{"compound": "TaOsB", "space_group": "Pmma", "method": "DFT (PBE)", "modulus of elasticity in shear [GPa]": 156, "tensile modulus [GPa]": 401}